Simulation summary

Q: What does LAK give for BaSrTiMnSe₆ in P3m1?
A: The net magnetization is 0.30 Bohr magnetons per atom.

Task: estimate the r2SCAN meta-GGA result for the ZnAl₄As₄Se(112̄0) surface in R3m (d_slab = 4.0 Å).
Answer: electron affinity (EA) 3.52 eV

Task: estimate the PET-MAD-S 1.6 (machine-learned potential) result for SrPtCuAs₂ in P4/nmm.
Answer: volume per atom 19.6 Å3/atom

Task: estimate the r2SCAN meta-GGA result for an As dopant on a Sn site (As_{Sn}) in Sn₂Ge₃Si₃ in Amm2 (1-in-8 replacement).
Answer: substitutional energy 0.32 eV

Task: estimate the DFT (PBEsol) result for a neutral Si-on-C antisite (Si_{C}) in SnSi₆C in P1 (32-atom cell, chemical potentials of the pure elements).
Answer: formation energy -0.71 eV

Q: What does SG4 give for Sn substituting for Sb (site 2 of 2) in Ga6P3AsSb2 in P3m1 (1 in 6)?
A: The substitutional energy is 0.41 eV.

Q: What does DFT-LDA give for the MgMnP(100) surface in P4/nmm (d_slab = 3.7 Å)?
A: The workfunction is 4.22 eV.

Task: estimate the r2SCAN meta-GGA result for the (112̄0) surface plane of radium oxide (RaO) in P6₃/mmc (d_slab = 11.6 Å).
Answer: surface formation energy 0.54 J m⁻²

Q: What does r2SCAN+D3(BJ) give for the (10-10) surface of YZrP2 in R-3m (6.6 Å film)?
A: The DOS within ~0.2 eV of EF is 0.626 states/eV per atom.

Q: What does DFT (PBEsol) give for Rh substituting for In in PtIn2 in Fm-3m (1 in 16) (remark: doubtful)?
A: The substitutional energy is 1.12 eV.

Task: estimate the BLYP result for CaNbO3 in Pnma (remark: doubtful: it includes the strain energy of another functional's geometry).
Answer: E_f -3.01 eV/atom

Task: estimate the DFT (PBEsol) result for NaAlSnPbO₆ in R3.
Answer: effective mass of electrons 0.26 m0

Q: What does DFT-LDA give for the KCrOsO₆(112̄0) surface in P312 (d_slab = 5.1 Å) (remark: not the ground state)?
A: The valence band maximum below the vacuum level is 5.74 eV.

Task: estimate the DFT-LDA result for a 2D sheet of MnPt₂Se₆ in C2/m (N = 2 layers).
Answer: net magnetization 0.33 Bohr magnetons per atom

Task: estimate the DFT (PBEsol) result for the SrAuZn₂Sn(100) surface in I4mm (d_slab = 4.4 Å).
Answer: workfunction 3.38 eV

Task: estimate the rSCAN result for a 2D sheet of SnZnSSe in R3m (1 monolayer) (remark: doubtful).
Answer: electron affinity (EA) 3.92 eV

Q: What does BLYP give for a neutral S-on-vanadium antisite (S_{V}) in VSnS₄ in P2₁/c (24-atom host supercell)?
A: The DOS within ~0.4 eV of EF is 0.404 states/eV per atom, the spin polarization P close to the Fermi level is 18.38 %, the net magnetic moment of the simulation cell (spin only) is 1.484 μB and the max. atomic spin moment ms is 1.127 μB.

Task: estimate the MS0 result for GaAlSb₂ in I4̄2d.
Answer: hole effective mass (harmonic mean over directions) 0.140 m0

Task: estimate the HSE06 hybrid DFT result for a Co dopant on a Mg site (Co_{Mg}) in Mg₆Si₂N in Fm3̄m (1-in-48 replacement).
Answer: DOS within ~0.4 eV of EF 0.308 states/eV per atom, spin polarization P close to the Fermi level -0.82 %, net magnetic moment of the simulation cell (spin only) 1.955 μB and max. atomic spin moment ms 1.852 μB

Q: What does DFT (PBEsol) give for Ti₃VIn₂ in Amm2?
A: The calculated energy band gap is 0.00 eV.

Task: estimate the DFT (PBEsol) result for the CaCu₂Zn₂(100) surface in I4/mmm (d_slab = 4.1 Å).
Answer: workfunction 3.63 eV

Q: What does N12-SX give for the CsBeBr₃(010) surface in Cmc2₁ (d_slab = 7.1 Å)?
A: The calculated energy band gap is 5.68 eV.

Q: What does N12 give for the Ba₂Au₆ZnGa(112̄0) surface in R3̄m (d_slab = 10.3 Å)?
A: The calculated energy band gap is 0.00 eV.

Task: estimate the r2SCAN meta-GGA result for RhCo in P3m1.
Answer: E_f 0.05 eV/atom

Task: estimate the rVV10 result for Ti₃VTe₈ in R3̄m.
Answer: c13 17.70 GPa, c33 38.60 GPa, c44 5.91 GPa, max. atomic spin moment ms 1.429 μB and Poisson's ratio νH in the Hill approximation 0.321

Task: estimate the DFT-LDA result for a neutral Se-on-Ag antisite (Se_{Ag}) in AgSbSe₃ in C2/m (30-atom host supercell).
Answer: DOS within ~0.4 eV of EF 0.419 states/eV per atom

Task: estimate the PBEsol+DMFT result for the LiCrSe₂(112̄0) surface in R3̄m (d_slab = 14.6 Å).
Answer: largest lasting magnetic moment of any d shell in the paramagnetic regime 3.318 μB and largest unscreened (instantaneous) d-shell local moment 3.519 μB

Q: What does PBEsol+SOC give for the Fe₄Co₃Pd(100) surface in I4/mmm (d_slab = 3.8 Å)?
A: The net magnetization is 2.15 Bohr magnetons per atom.

In experiments on undoped Cu2CdSnS4 (stannite, I-42m), the band gap is 1.24 eV (300 K, direct, average or recommended value).
Task: estimate the HLE17 result for Hg substituting for Cd in stannite Cu2CdSnS4 in I-42m (1 in 4).
Answer: calculated largest Eg near the Fermi energy 0.618 eV and calculated energy gap between occupied and unoccupied states 0.618 eV

Task: estimate the HSE06 hybrid DFT result for the Pd₂Ni(010) surface in Immm (d_slab = 9.2 Å).
Answer: workfunction 4.67 eV

Q: What does r2SCAN+D3(BJ) give for a neutral vacancy on the S sublattice (v_{S}) in KVS₂O₈ in R3̄ (36-atom host supercell) (remark: doubtful)?
A: The calculated largest Eg near the Fermi energy is 0.880 eV and the calculated energy gap between occupied and unoccupied states is 0.000 eV.

Q: What does HSE06 hybrid DFT give for a Ti dopant on a Zr site (Ti_{Zr}) in ZrPdSi in Pnma (1-in-8 replacement)?
A: The substitutional energy is 0.74 eV.